HSE06 on r2SCAN geometries run on amorphous In-Ga oxide (In:Ga = 2:1), In atom (bonded to 7 O; to 6 O without the defect; 3.65 Å from the defect) at interstitial H (charge -1; as a hydroxyl; nearest metals In at 2.6 Å, In at 2.6 Å, In at 2.8 Å, In at 2.9 Å and In at 3.3 Å) (remark: such values missed their lab check, which had only other elements; a learned potential made the glass; metals trap two of the electrons, and in HSE06 such forms are almost never as stable as charge +1) finished: ¹¹⁵In quadrupolar coupling constant C_Q = -236 MHz